## hafnium oxide (P4_2/nmc, #137), Ti_i center
DFT-r2SCAN results
remark: the spin is unsure; a lower state may be missing
number of unpaired electrons (q = +4): 0.0
number of unpaired electrons (q = +3): 1
number of unpaired electrons (q = +2): 2
number of unpaired electrons (q = +1): 1
number of unpaired electrons (q = 0): 0.0
m_loc(Ti), q = +3, PAW-sphere projection: 0.69 μB

## gas-phase dissociative ionization e⁻ + Ge(SiMe3)Cl3 → GeCl3 + SiMe3⁺ + 2 e⁻
B2GP-PLYP-D3(BJ)//ωB97X-D3(BJ) results
remark: not checked against measurements
thermodynamic threshold energy at 0 K: 9.64 eV

## diamond cubic silicon, Tl_Si center, charge state -1, free-carrier scattering neglected
r2SCAN + T-matrix and Boltzmann transport results
remark: this method missed its lab check on dopants that give free carriers
defect concentration nd that lowers κL by 10% at 300 K: 1.4e+18 per cm³
defect concentration nd that lowers κL by 50% at 300 K: 4.3e+19 per cm³

## wurtzite Al0.75Sc0.25N alloyed with La at 8.33% of the cation sites, cell and ions relaxed to zero stress, single Al32Sc12La4N48 SQS cell
DFT (LDA) results
remark: the same calculation in r2SCAN+rVV10 missed its lab check
ε∞,⊥: 5.75
ion-clamped dielectric constant parallel to c: 5.91

## indium gallium zinc oxide (R3m, #160), Ge_Ga center, ordered cell, q = +1, no phonon-electron scattering, n_def = 1e20 cm⁻³, isotropic average
r2SCAN + T-matrix and Boltzmann transport results
remark: this method missed its lab check on dopants that give free carriers; the defect's scattering is probably a little low; the real, disordered material conducts heat much less well
κL (300 K, defect IFC perturbation only): 24.3 W/(m·K)

## m-zirconia, Va_Zr center, charge -3, spin 1/2, about C1 symmetry, nucleus: Zr with 7 O at 1.96 to 2.32 Å, 4.68 Å from the atom with the most spin
DD-PBE0 on HSE06 geometries results
remark: this charge is never the stable one; the isotropic part is numerically unsure by about 3 MHz; the isotropic part lacks core polarization
⁹¹Zr isotropic hyperfine coupling constant: -1.57 MHz

## gaseous MgCl(NHtBu), name: (tert-butylamido)chloromagnesium
binary-encounter-Bethe (BEB) theory on Hartree-Fock orbitals with an ωB97M-V threshold results
remark: not checked against measurements
kiz (Maxwellian, Te = 2 eV): 5.6e-16 m³/s
kiz (Maxwellian, Te = 3 eV): 4e-15 m³/s
kiz (Maxwellian, Te = 5 eV): 2.5e-14 m³/s
kiz (Maxwellian, Te = 10 eV): 1.3e-13 m³/s

## the gas-phase reaction Rh(Me-amd)(C2H4)2 + H2 → RhH(C2H4)2 + HMe-amd, Me-amd: N,N'-dimethylacetamidinato
CCSD(T)//PBE0-D3(BJ) results
remark: not checked against measurements
reaction enthalpy ΔHr at T = 298 K: 105.6 kJ mol⁻¹

## reaction Mo((CH3)3CN)2Cl2* + Zn(C2H5)2* → Mo((CH3)3CN)2Cl* + Zn(C2H5)2Cl* on Mo(110)
RPBE//rev-vdW-DF2 results
remark: close to its periodic image, so may depend on the cell's size; the barrier may be far too high, as the path may not begin at the reactant's lowest pose; only an estimate, as no saddle converged; a reactant or product has no intact minimum
E_act vs. separately adsorbed reactants: 2.04 eV

## initially bare Ru(0001), after adsorbing 1.3 O per nm², 0.76 nm² cell
r2SCAN+rVV10 results
mean Bader charge (added O bonded to 3 Ru, in an hcp hollow): -0.92 e
mean O-Ru bond length (added O bonded to 3 Ru, in an hcp hollow): 1.984 Å

## amorphous Al2O3 film surface with an areal OH density of 7.2/nm², reaction [C2H5O]* + Mo(NtBu)2(NMe2)2 → NMe2* + [C2H5O]Mo(NtBu)2(NMe2) (Mo(NtBu)2(NMe2)2 = bis(tert-butylimido)bis(dimethylamido)molybdenum) at a full inhibitor layer of ethanol (bound by EtOH + OH* → C2H5O* + H2O; 5.4 per nm²), less one molecule per cell,, 1.11 nm² of surface per supercell
optB88-vdW//r2SCAN+rVV10 results
remark: not checked against measurements; crowded by its periodic images; from a constrained structure, not a true saddle; one patch of a glass that a learned potential made; the constraint may raise the top; the slab has a lower form
surface reaction barrier starting from the adsorbed state: 1.86 eV

## the gas-phase dissociative ionization e⁻ + InMe(OSiH3) → InMe + SiH3O⁺ (rearranged) + 2 e⁻
CCSD(T)//ωB97X-D3(BJ) results
remark: not checked against measurements
thermodynamic threshold energy at 0 K: 8.94 eV

## amorphous SiO2 with 4.1 OH per nm², reaction O-H* + Hf(NEtMe)4 → O-Hf(NEtMe)3* + HNEtMe (Hf(NEtMe)4 = tetrakis(ethylmethylamido)hafnium) at a full inhibitor layer of trimethoxy(propyl)silane (bound by Si(nPr)(OMe)3 + H* → SiC5H13O2* + CH4O; 2.8 per nm²), less one molecule per cell,, 1.45 nm² cell, gas at 10 Pa
transition-state theory on HSE06-D3(BJ)//r2SCAN+rVV10 results
remark: not checked against measurements; crowded by its periodic images; from a constrained structure, not a true saddle; one patch of a glass that a learned potential made; the slab has a lower form; with estimated vibrations
activation energy for reaction out of the adsorbed state from the Arrhenius equation at 250 °C: 0.28 eV
lg(k/s⁻¹) for the reaction starting from the adsorbed state, 250 °C: 6.1

## tetragonal (P42/nmc) ZrO2 with La on 6.25% of the cation sites and W on 3.12% of the cation sites, stress-free, one quasi-random Zr29La2WO64 cell
DFT (LDA) results
remark: not checked against measurements
mean electronic dielectric constant: 5.59

## an isolated pair of neutral Kr and Re atoms, lowest electronic state found, relative to the separate atoms
scalar-relativistic MP2 results
remark: not checked against measurements
V(r = 0.6 Å): 1666.8 eV
V(r = 0.7 Å): 942.4 eV
V(r = 0.8 Å): 567.3 eV
V(r = 0.9 Å): 353.3 eV
V(r = 1 Å): 223.8 eV

## clean W(110) vs. a-Si3N4 bearing 4.3 NH2/nm² and 4.3 NH/nm², initial uptake of Mo(CO)6 after the inhibitor bis(dimethylamino)dimethylsilane (100 Pa; a layer with a one-molecule gap in each cell wherever it stays), precursor gas at 10 Pa
transition-state theory on optB88-vdW//r2SCAN+rVV10 (no better than guessing on published processes) results
remark: r2SCAN+rVV10 missed its lab check on sticking probabilities; first steps on ideal surfaces, not a film's selectivity; one patch of a glass that a learned potential made; the slab has a lower form; this approach missed its lab check on selectivity; uptake on W(110) may be too high
log10 uptake rate on W(110) minus log10 uptake rate on Si3N4 at 150 °C: 10.4
log10 uptake rate on W(110) minus log10 uptake rate on Si3N4 at 250 °C: 9.2
log10 uptake rate on W(110) minus log10 uptake rate on Si3N4 at 350 °C: 8.4

## N_O defect in a-In-Ga-Zn-O with a cation ratio of In:Ga:Zn = 2:1:3, averaged across sites
DFT-HSE06 results
remark: a learned potential made the glass; not checked against measurements, and a related check on crystals missed; a single hole may be bound too weakly
effective correlation energy U: -0.07 eV

## initially bare rutile TiO2(110), after replacing 2.6 O per nm² by 2 Br each, reaction O(surface) + 2 HBr(g) → 2 Br(surface) + H2O(g), 1.15 nm² cell
(RPA+rSE)@PBEsol//r2SCAN+rVV10 results
remark: not checked against measurements; a rebuilt layer, which a real surface needn't reach; rSE may overbind here; sensitive to the slab's thickness
mean energy change of the reaction on going from zero to this coverage: -1.33 eV

## free-standing monolayer 1T-ZrS2 with one S vacancy in the upper face, supercell containing 47 atoms, periodic in-plane
r2SCAN+rVV10 results
highest filled level relative to the vacuum (upper face): -5.30 eV
lowest empty level relative to the vacuum (upper face): -5.15 eV

## the aqueous cleavage of the V-O bond of VO(OH)2-OVO(OH)2 (a cluster model of V2O5) by acid hydrolysis with H3O⁺, 3 further explicit waters, etchant at 1 mol/L, hydrolysis
ωB97M-V/SMD//B3LYP-D4 results
remark: this method missed its lab check; the change with temperature is unreliable; probably too high, as the hydronium must stay beside the bond; the metal has fewer neighbors than in many solids, so may react far more easily than its film; the metal may hold too few waters; ωB97M-V's barriers on metals are below measured ones; forms with a further bridge, which can be much lower, were left out
Gibbs free energy of activation ΔG‡ at 80 °C for the greatest climb from the reactants or any previously reached minimum: 83.5 kJ mol⁻¹
log10(k_Eyring/s⁻¹) per bond at 80 °C with 1 mol/L etchant: 0.5
Gibbs free energy of activation ΔG‡ at 160 °C for the greatest climb from the reactants or any previously reached minimum: 100.9 kJ mol⁻¹
log10(k_Eyring/s⁻¹) per bond at 160 °C with 1 mol/L etchant: 0.8

## wurtzite AlN alloyed with La at 33.3% of the cation sites, cell and ions relaxed to zero stress, single Al32La16N48 SQS cell
DFT (LDA) results
remark: the same calculation in r2SCAN+rVV10 missed its lab check
ε∞,⊥: 6.67
ion-clamped dielectric constant parallel to c: 6.60

## gaseous Ru(C2Me2)(CO)3, name: (2-butyne)tricarbonylruthenium
r2SCAN-D4//ωB97X-D3(BJ) results
remark: not checked against measurements
first vertical ionization energy: 8.47 eV
adiabatic ionization energy (AIE): 7.58 eV
vertical electron affinity EA_v: 0.80 eV
electron affinity (adiabatic): 1.39 eV
anion vertical detachment energy: 1.72 eV

## amorphous In-Ga-Zn-O (In:Ga:Zn = 5:1:3), O atom (bonded to 3 In and 1 Zn at 1.86 to 2.23 Å), no defects, quench #1
r2SCAN with semicore states results
remark: such values missed their lab check; a learned potential made the glass
¹⁷O NMR quadrupolar coupling parameter C_Q: -1.72 MHz

## the transition state of the gas-phase reaction Hf(CH3O)(MeCp)2(CH3) + cyclo[OSiH2OSiH2] → Hf(OSiH2OSiH2OCH3)(MeCp)2(CH3), singlet path, step 2 of 2; second reactant: a molecular model of a siloxane ring of two Si; surface modeled: silica
ωB97X-D3(BJ) results
Hf-O internuclear distance for the bond broken in going from reactants to products: 2.31 Å
Mayer bond order of the reaction's scissile Hf–O bond: 0.31
Si-O internuclear distance for the bond broken in going from reactants to products: 1.84 Å
Mayer bond order of the reaction's scissile Si–O bond: 0.68
d(Hf–O) for the bond formed by the reaction: 2.15 Å
Hf–O Mayer BO (bond made in the reaction): 0.43

## SiBr2Cl2 adsorbed on Si-terminated HfSi(210) (axes b < c < a)
rev-vdW-DF2 results
remark: this method missed its lab check
surface binding energy of the adsorbate, Eb (negative if bound): -0.84 eV
energy of formation from HCl(g), SiH4(g), HBr(g) and H2(g): -3.90 eV

## ScRhSi2 (Pnma, #62), r2SCAN cell and atomic positions, with c > a > b
DFT-HSE06 results
specific Sharvin conductance, (111) plane: 0.233 ×10¹⁵ S/m²

## InF3 + BH3 → InHF2 + BH2F (gas-phase ligand exchange)
ωB97M-V//ωB97X-D3(BJ) results
Eckart tunnelling factor κ at 100 °C for the highest TS: 1
Eckart tunnelling factor κ at 200 °C for the highest TS: 1
Eckart tunnelling factor κ at 300 °C for the highest TS: 1
Eckart tunnelling factor κ at 400 °C for the highest TS: 1

## Cu2O(100) with 5.6 bridging OH per nm² (a model of copper's native oxide), reaction Ru(cymene)(chd) → C16H21Ru* + H* (by C-H scission; Ru(cymene)(chd) = (1,3-cyclohexadiene)(p-cymene)ruthenium), 1.43 nm² cell, gas at 10 Pa
transition-state theory on optB88-vdW//r2SCAN+rVV10 results
remark: r2SCAN+rVV10 missed its lab check on sticking probabilities; a by-product's leaving isn't counted; a lower path may exist; crowded by its periodic images; the product can fall back, so it assumes a further step that takes 1 s; with estimated vibrations
log10 of the net rate per site in s⁻¹ at 150 °C, for this reaction in the absence of competing ones: -19.6
log10 of the net rate per site in s⁻¹ at 250 °C, for this reaction in the absence of competing ones: -18.4
log10 of the net rate per site in s⁻¹ at 350 °C, for this reaction in the absence of competing ones: -18.1
log10 of the net rate per site in s⁻¹ at 450 °C, for this reaction in the absence of competing ones: -17.9

## aqueous cleavage of the Si-O bond of Si(OH)-O at a corner of the cage Si4O6, whose other corners bear H (a cluster model of SiO2) by acid hydrolysis with H3O⁺, 3 additional explicit water molecules, 1 M etchant, associative mechanism
ωB97M-V/SMD//B3LYP-D4 results
remark: this method missed its lab check; probably too high, as the hydronium must stay beside the bond
electronic complexation energy (reactant complex minus separated reactants): -36.1 kJ mol⁻¹
ΔE_elec of TS1 (Si-O formation) vs. separated reactants: -3.8 kJ mol⁻¹
electronic energy of the intermediate adduct with respect to the isolated reactants: -9.6 kJ mol⁻¹
electronic energy of the second transition state (Si–O bond breaking with 2 hydrogen transfers) with respect to the isolated reactants: 7.3 kJ mol⁻¹
ΔEel(separated reactants → product complex): -84.9 kJ mol⁻¹

## wurtzite GaN with Er on 8.33% of the cation sites, stress-free, one quasi-random Ga44Er4N48 cell, lowest unconstrained path found for polarization reversal in 48 formula units
DFT-PBEsol results
remark: not checked against measurements
polarization reversal barrier: 97.6 meV per formula unit

## initially bare bixbyite In2O3(111), after adsorbing 4.5 H per nm², reaction 1/2 H2(g) → H(surface), 1.78 nm² cell
RPBE//r2SCAN+rVV10 results
remark: not checked against measurements; a rebuilt layer, which a real surface needn't reach; electrons probably enter the slab's conduction band, so it's sensitive to the cell and method
mean energy change of the reaction on going from zero to this coverage: -0.24 eV
incremental reaction energy, averaged from 2.3 per nm² up to this coverage: 0.00 eV

## loss of one I atom from adsorbed SiI3OH to the surface, forming SiI2OH* and I*, on Si-terminated MoSi2(112) in the tetragonal phase
r2SCAN+rVV10//rev-vdW-DF2 results
remark: the same calculation in rev-vdW-DF2 missed its lab check
forward barrier Ea,fwd, referenced to the adsorbed reactant: 0.48 eV
Ea,app (from the gas-phase reactant): -0.41 eV